First-principles data

Compound, System, Theory, Remark, Result
N2H4 on hydroxylated α-quartz SiO2(0001) with 9.7 geminal (Q2) silanols per nm², "intact molecule, surface coverage 0.70 nm^-2", rev-vdW-DF2//r²SCAN+rVV10, the same calculation in r2SCAN+rVV10 missed its lab check, "E_slab+ads − E_slab − E_ads,free -0.68 eV"
the aqueous cleavage of the Si-O bond of Si(OH)F2-OSi(OH)3 (a cluster model of SiO2) by HF with H3O⁺, "3 further explicit waters, etchant at 1 mol/L, its parts already together, associative path", LC-ωPBE-D3(BJ)/SMD//B3LYP-D4, this method missed its lab check; the change with temperature is unreliable, decadic logarithm of the Eyring–Polanyi rate per bond in s⁻¹ at 80 °C with the pre-formed etchant complex at 1 mol dm⁻³ 4.3